Calculated properties

With TASK, we obtain for the oxygen vacancy with an added chlorine atom near the interface of monoclinic HfO2(001) deposited on amorphous SiO2 (z = 0.2 Å into m-HfO2, with z = 0 at interface 1) (remark: one site in one model; shallow levels aren't counted; the defect moves or rebonds away from this site; includes a wider rearrangement of the stack; its depth differs with its charge) a stable charge state (EF at VBM of monoclinic HfO2) of 1 e and a stable charge with the Fermi level at the CBM of monoclinic HfO2 of -1 e.
With RPA on r2SCAN's orbitals, we obtain for an extra Na atom in amorphous Ga2O3 (charge +1, mean over cells) (remark: not checked against measurements; a learned potential made the glass; from 1 of 2 cells) a correction to the r2SCAN barrier for migrating 10 Å from the lowest-energy site of 0.10 eV.
With binary-encounter-Bethe (BEB) theory on G0W0 levels//ωB97X-D3(BJ), we obtain for gaseous MoO2Cl2(thf) (name: dichlorodioxo(tetrahydrofuran)molybdenum) (remark: not checked against measurements) an electron-impact ionisation rate coefficient for Maxwellian electrons at kT = 2 eV of 3.6e-16 m³/s, an electron-impact ionisation rate coefficient for Maxwellian electrons at kT = 3 eV of 3.7e-15 m³/s, an electron-impact ionisation rate coefficient for Maxwellian electrons at kT = 5 eV of 2.8e-14 m³/s and an electron-impact ionisation rate coefficient for Maxwellian electrons at kT = 10 eV of 1.6e-13 m³/s.
With RPBE ΔSCF on r2SCAN+rVV10 geometries, we obtain for an O atom (bonded to C and Si; one of 2 alike) of intact adsorbed Si(OEt)4 on O(2×1)/Mo(110) with threefold-hollow adsorption at θ_O = 0.5 (θ = 0.89 nm⁻²) (remark: its lab check passed, but had no case like this; at best metastable, as a reacted form is lower; the hole is probably overscreened in this small cell) an EB(O 1s) (EF = 0, calibrated to one experimental line) of 532.69 eV.
With rev-vdW-DF2//r2SCAN+rVV10, we obtain for the reaction Si-H* + InMe3 → Si-InMe2* + CH4 (ligand exchange on a hydrogen-ended surface) on Si(110), with one H on each top Si atom (1.25 nm² cell) (remark: not checked against measurements) a barrier height ΔE‡ referenced to the adsorbed reactant state of 1.18 eV, a TS energy relative to isolated reactants of 0.72 eV, a reverse barrier height measured from the adsorbed product state of 2.02 eV and an overall activation energy (maximum energy increase from any state to any later state, including desorption) of 1.18 eV.
With HSE06 on r2SCAN geometries, we obtain for an O atom (bonded to 3 In and 1 Zn; 2.67 Å from the defect) at an O vacancy (charge 0; the missing O was bonded to 2 In, 1 Ga and 1 Zn; nearest metals Zn at 1.6 Å, Ga at 1.7 Å, In at 2.4 Å, In at 2.6 Å and In at 3.5 Å) in amorphous indium gallium zinc oxide with an atomic ratio of In:Ga:Zn = 2:3:1 (remark: such values missed their lab check; a learned potential made the glass) a C_Q(¹⁷O) of 3.32 MHz.
With r2SCAN ΔSCF on r2SCAN+rVV10 geometries, we obtain for a C atom (bonded to 2 H, N and C; C-N 1.46 Å, C-C 1.53 Å; one of 3 alike) of intact adsorbed Hf(NEtMe)4 on Ru(0001)-(2×2) with 0.25 ML of O in hcp sites (θ = 0.57 nm⁻²) (remark: not checked against measurements; the hole is probably overscreened in this small cell; a charge-transfer final state, so the main line may lie higher) a core-level C 1s binding-energy shift (relative to C bonded to 2 H, N and C in gaseous Hf(NEtMe)4, after adding the adsorbate-free surface's work function) of 0.48 eV and a final-state (screening) part of the C 1s shift (relative to C bonded to 2 H, N and C in gaseous Hf(NEtMe)4, after adding the adsorbate-free surface's work function) of -1.29 eV.
With DFT (r2SCAN), we obtain for an In atom (bonded to 6 O at 2.09 to 2.38 Å) (the lower in coupling of 2 such) in amorphous InGaO_x (In/Ga = 3/1) (defect-free quenched configuration #8) (remark: such values missed their lab check, which had only other elements; a learned potential made the glass) a ¹¹⁵In quadrupolar coupling constant C_Q of -213 MHz and a ηQ of 0.64.
With r2SCAN molecular dynamics, we obtain for the recoil ejection of HfF4 from the surface of monoclinic HfO2 (-111) slab, initially bare and then modified by exchanging O for 2 F (5.3 per nm²) (outward-normal kick to the whole HfF4 group incl. shared ligands, 3 Hf-O, 1 Hf-F and 4 F-Hf bonds to the surface, Hf 1.86 Å below the highest atom, 1.31 nm² cell, 0 K, one trajectory, 15.76 eV recoil) (remark: may be off, as the trajectory didn't conserve energy well) a ΔPE at 153.32 fs of 9.91 eV, a ΔPE at 189.13 fs of 10.68 eV, a ΔPE at 228.13 fs of 10.75 eV and a ΔPE at 272.27 fs of 11.09 eV.
With DFT (r2SCAN), we obtain for an O atom (bonded to 2 In and 2 Zn; 3.57 Å from the defect) at interstitial H (charge +1; as a hydroxyl; nearest metals In at 2.5 Å, In at 2.6 Å, Zn at 2.7 Å, In at 2.8 Å and Zn at 2.9 Å) in amorphous InZnO_x (In/Zn = 2/1) (remark: such values missed their lab check; a learned potential made the glass) a C_Q(¹⁷O) of -1.53 MHz and a ηQ of 0.73.
Calculations on the reaction Si-N + HCl → Si-Cl + H-N of one molecule with one Si-N bond in glassy Si4O5N2 (3-bond average, typical sites) with r2SCAN+rVV10 (remark: barely checked against measurements; a learned potential made the glass; probably about 0.2 eV too low, to judge by coupled cluster on molecules; many such bonds gave no path; at some sites the attacked bond doesn't fully break; at some sites a higher saddle may lie on the way) yield an energy of the activated complex relative to the free gas and the bare glass of 1.27 eV and an activation energy Ea from the lowest-energy pre-reaction state at the bond of 1.28 eV.
Calculations on an O dangling bond (backed by one Si) with added CH3 near the interface of SiO2 on Si0.75Ge0.25(001) strained to Si (5.4 angstroms inside the SiO2 (amorphous) from interface 1) with hybrid DFT (HSE06) (remark: one site in one model; shallow levels aren't counted; a lower structure may be missing) yield an equilibrium defect charge state across the full band gap of Si0.75Ge0.25 of 0.00 e.
With harmonic transition-state theory on rev-vdW-DF2, we obtain for breakdown of CCHCHCHCCHCHC* into CHCHCHC* and CCHCHC* on an Rh(111) surface carrying a preadsorbed O layer of 6.0 atoms per nm² (supercell area of 1.01 nm²) (remark: this method missed its lab check on clean surfaces' barriers; the layer rearranges into a higher form than its reference, and a lower one may exist) a lg(k_fwd/s⁻¹) at 200 °C of 1.3, a lg(k_fwd/s⁻¹) at 300 °C of 3.4 and a lg(k_fwd/s⁻¹) at 400 °C of 4.9.
With DFT (r2SCAN), we obtain for an O atom (bonded to 3 Ga at 1.85 to 1.96 Å) (the higher in coupling of 2 such) in amorphous In-Ga oxide (In:Ga = 1:2) (defect-free, quenched sample 4) (remark: such values missed their lab check; a learned potential made the glass) a C_Q(¹⁷O) of 5.69 MHz and a ηQ of 0.14.
Calculations on a Cr_i center in ordered In0.5Al0.5P (P-4m2) with DD-RSH-CAM yield a shortest Cr–P separation, defect charge +2 of 2.41 Å and a shortest Cr–P separation, defect charge +1 of 2.46 Å.
With r2SCAN+rVV10, we obtain for S adsorbed on clean NiAl(110), coverage 13.0 nm⁻² (0.92 nm² supercell) (remark: a rebuilt layer, which a real surface needn't reach; r2SCAN+rVV10's magnetism here may be an artefact) a number of cleaved back bonds in the supercell of 33.